{"compound": "reaction Rh(acac)(CO)2* + O* → Rh(CH3C(O)CHC(CH2)O)(CO)2* + OH* on Rh(111) precovered with 5.1 O per nm²", "system": "1.57 nm² cell, acac: acetylacetonate", "method": "optB88-vdW//rev-vdW-DF2", "remark": "the same calculation in rev-vdW-DF2 missed its lab check on clean surfaces' barriers", "activation barrier from the separately adsorbed reactants [eV]": 1.05}
{"compound": "the reaction Ru(chd)* + O* → Ru(cyclo[CH2CHCHCHCHCH])* + OH* on Ru(10-15)", "system": "chd: 1,3-cyclohexadiene", "method": "RPBE//rev-vdW-DF2", "remark": "the barrier may be far too high, as the path may not begin at the reactant's lowest pose", "activation barrier from the separately adsorbed reactants [eV]": 1.57}
{"compound": "surface step NH2* + O* → NH* + OH* on the Al/Rh-terminated (110) face of RhAl", "method": "optB88-vdW//rev-vdW-DF2", "remark": "the same calculation in rev-vdW-DF2 missed its lab check", "activation barrier from the separately adsorbed reactants [eV]": 1.22}
{"compound": "elementary step MoOF4* + B* → MoOF3* + BF* on Mo(110)", "method": "RPBE//rev-vdW-DF2", "activation barrier from the separately adsorbed reactants [eV]": 0.78}
{"compound": "TiCl4(a) + Al(a) → TiCl3(a) + AlCl(a) on Al3Ti(110) (Al-terminated)", "method": "optB88-vdW//rev-vdW-DF2", "remark": "the same calculation in rev-vdW-DF2 missed its lab check", "activation barrier from the separately adsorbed reactants [eV]": 0.76}
{"compound": "reaction MoCp2* + H* → Mo(Cp)* + CpH* on Si-terminated tetragonal MoSi2(112)", "method": "r²SCAN+rVV10//rev-vdW-DF2", "remark": "the same calculation in rev-vdW-DF2 missed its lab check; the surface itself rearranges; the saddle is only one stage's, and another may be higher; DFT didn't follow the whole path", "activation barrier from the separately adsorbed reactants [eV]": 1.31}
{"compound": "the reaction Ir(CH2CHCH2)(CO)3* + O* → Ir(CO)3* + CH2CH(CH2)O* on Ir(211)", "method": "rev-vdW-DF2", "remark": "this method missed its lab check; the barrier may be far too high, as the path may not begin at the reactant's lowest pose; only an estimate, as no saddle converged; further bonds break past the saddle", "activation barrier from the separately adsorbed reactants [eV]": 1.46}
{"compound": "the reaction Ni(EtCp)2* + H* → Ni(EtCp)* + EtCpH* on Ni/Si-terminated NiSi(111)", "system": "EtCpH: 1-ethylcyclopentadiene", "method": "r²SCAN+rVV10//rev-vdW-DF2", "remark": "the same calculation in rev-vdW-DF2 missed its lab check; the path may rise further; only an estimate, as no saddle converged", "activation barrier from the separately adsorbed reactants [eV]": 1.85}
{"compound": "MoO2Cl2 + SiH3 → MoO2Cl + SiH3Cl reaction with all species adsorbed on Si-terminated Mo3Si(110)", "method": "optB88-vdW//rev-vdW-DF2", "remark": "the same calculation in rev-vdW-DF2 missed its lab check", "activation barrier from the separately adsorbed reactants [eV]": 0.83}
{"compound": "the reaction TiCl2* + H* → TiCl* + HCl* on N/Ti-terminated TiN(100)", "method": "optB88-vdW//rev-vdW-DF2", "remark": "the same calculation in rev-vdW-DF2 missed its lab check; the saddle is only one stage's, and another may be higher; freeing the products takes more than this barrier; DFT didn't follow the whole path; a reactant or product has no intact minimum", "activation barrier from the separately adsorbed reactants [eV]": 2.82}
{"compound": "the reaction NH3* + Cl* → NH2* + HCl* on Si-terminated TaSi2(10-12)", "method": "RPBE//rev-vdW-DF2", "activation barrier from the separately adsorbed reactants [eV]": 1.18}
{"compound": "elementary reaction Ta(NH)Br4* + H* → Ta(NH)Br3* + HBr* on ε-TaN(10-11) with N termination", "method": "rev-vdW-DF2", "remark": "this method missed its lab check; only an estimate, as no saddle converged", "activation barrier from the separately adsorbed reactants [eV]": 1.64}
{"compound": "surface reaction SiH4* + F* → SiH3* + HF* on the Si-terminated (112) surface of tetragonal WSi2", "method": "rev-vdW-DF2", "remark": "this method missed its lab check", "activation barrier from the separately adsorbed reactants [eV]": 1.96}
{"compound": "elementary step CH3N(C)CH2CCH2* + O* → CH3N(C)CH2CCH* + OH* on Ni(111)", "method": "r²SCAN+rVV10//rev-vdW-DF2", "remark": "the same calculation in rev-vdW-DF2 missed its lab check", "activation barrier from the separately adsorbed reactants [eV]": 0.88}
{"compound": "elementary step CH3N(C)CHCN(CH2)CH3* + O* → CH3N(C)CHCN(CH)CH3* + OH* on Co(0001)", "method": "optB88-vdW//rev-vdW-DF2", "remark": "the same calculation in rev-vdW-DF2 missed its lab check", "activation barrier from the separately adsorbed reactants [eV]": 1.12}
{"compound": "the reaction Cu(acac)* + O* → Cu(CH3C(O)CHC(CH2)O)* + OH* on Cu(111)", "system": "acac: acetylacetonate", "method": "r²SCAN+rVV10//rev-vdW-DF2", "remark": "the same calculation in rev-vdW-DF2 missed its lab check", "activation barrier from the separately adsorbed reactants [eV]": 0.59}